LAK on r²SCAN geometries gives an O atom (bonded to 1 Ga and 3 Zn; 3.52 Å from the defect) at interstitial H (charge -1; as H on metal; nearest metals Zn at 1.7 Å, Ga at 1.7 Å, Zn at 2.5 Å, Zn at 2.9 Å and Zn at 3.1 Å) in amorphous In-Ga-Zn oxide (In:Ga:Zn = 1:3:6) (remark: such values missed their lab check; a learned potential made the glass; usually not the lowest form at this charge; the sign means little, as η is near 1) a ¹⁷O quadrupole coupling C_Q (eQV_zz/h) of 2.15 MHz.
r2SCAN meta-GGA predicts that an O atom (bonded to 3 Ga at 1.86 to 1.90 Å) in amorphous Ga-Zn oxide (Ga:Zn = 1:1) (defect-free, quenched sample 6) (remark: such values missed their lab check; a learned potential made the glass) has a ¹⁷O quadrupole coupling C_Q (eQV_zz/h) of 5.74 MHz and an EFG asymmetry parameter η of 0.53.
r2SCAN meta-GGA gives an O atom (bonded to 1 In, 1 Ga and 2 Zn at 1.88 to 2.27 Å) in amorphous multicomponent oxide with In, Ga and Zn cations in a mole ratio of 1:3:2 (defect-free, melt-quenched sample 6) (remark: such values missed their lab check; a learned potential made the glass) a ¹⁷O quadrupole coupling C_Q (eQV_zz/h) of 3.11 MHz and an EFG asymmetry parameter η of 0.22.
HSE06 on r²SCAN geometries predicts that an O atom (bonded to 3 In and 1 Ga at 1.96 to 2.28 Å) in amorphous In-Ga-O with In:Ga = 2:1 (defect-free, melt-quenched sample 4) (remark: such values missed their lab check; a learned potential made the glass) has a ¹⁷O quadrupole coupling C_Q (eQV_zz/h) of -2.17 MHz.
HSE06 on r²SCAN geometries predicts that an O atom (bonded to 1 In, 2 Ga and 1 Zn; 2.55 Å from the defect) at interstitial H (charge -1; as H on metal; nearest metals Ga at 1.6 Å, Zn at 2.1 Å, In at 2.8 Å, Zn at 3.0 Å and Zn at 3.2 Å) in amorphous multicomponent oxide with In, Ga and Zn cations in a mole ratio of 1:2:1 (remark: such values missed their lab check; a learned potential made the glass; usually not the lowest form at this charge) has a ¹⁷O quadrupole coupling C_Q (eQV_zz/h) of 2.38 MHz.
HSE06 on r²SCAN geometries gives an O atom (bonded to 2 In, 1 Ga and 1 Zn; to 1 In, 1 Ga and 1 Zn without the defect; 2.43 Å from the defect) at an O vacancy holding one H (charge -1; as H on metal; the missing O was bonded to 3 Ga; nearest metals Ga at 1.7 Å, Ga at 2.0 Å, Ga at 2.2 Å, Ga at 3.0 Å and Zn at 3.3 Å) in amorphous phase of InGaZnO4 (3 K/ps quench) (remark: such values missed their lab check; a learned potential made the glass; metals trap two of the electrons, and in HSE06 such forms are almost never as stable as charge +1) a ¹⁷O quadrupole coupling C_Q (eQV_zz/h) of 2.69 MHz.
r2SCAN meta-GGA predicts that an O atom (bonded to 3 In and 2 Zn at 2.11 to 2.32 Å) in amorphous In-Zn-O with In:Zn = 1:2 (defect-free, melt-quenched sample 5) (remark: such values missed their lab check; a learned potential made the glass) has a ¹⁷O quadrupole coupling C_Q (eQV_zz/h) of -2.17 MHz and an EFG asymmetry parameter η of 0.81.
r2SCAN meta-GGA gives an O atom (bonded to 3 Ga at 1.80 to 2.07 Å) in amorphous Ga-Zn-O with Ga:Zn = 5:1 (defect-free, melt-quenched sample 5) (remark: such values missed their lab check; a learned potential made the glass) a ¹⁷O quadrupole coupling C_Q (eQV_zz/h) of 4.82 MHz and an EFG asymmetry parameter η of 0.69.